| crystal | symmetry | system | functional | remark | result |
|---|---|---|---|---|---|
| GeC3 | P-6m2 | constrained to the SiC3 lattice | PBE+D3(BJ) | doubtful | elastic stiffness coefficient c11 613.1 GPa; elastic stiffness coefficient c12 494.1 GPa; elastic stiffness coefficient c13 15.92 GPa; elastic stiffness coefficient c33 26.11 GPa; elastic stiffness coefficient c44 -19.68 GPa |
| B2 TiPt | Pm-3m | - | GGA-PBEsol | doubtful: the cell is unstable against strain in DFT | elastic stiffness coefficient c11 165.4 GPa; elastic stiffness coefficient c12 222.2 GPa; elastic stiffness coefficient c44 57.50 GPa |
| bct Sn | I4/mmm | - | PET-OMat-S (machine-learned potential) | - | elastic stiffness coefficient c11 52.21 GPa; elastic stiffness coefficient c12 57.71 GPa; elastic stiffness coefficient c13 34.93 GPa; elastic stiffness coefficient c33 57.18 GPa; elastic stiffness coefficient c44 6.18 GPa |
| AuAgGa2 | Fm-3m | - | MACE-MPA-0 (machine-learned potential) | - | elastic stiffness coefficient c11 67.06 GPa; elastic stiffness coefficient c12 71.45 GPa; elastic stiffness coefficient c44 -1.35 GPa |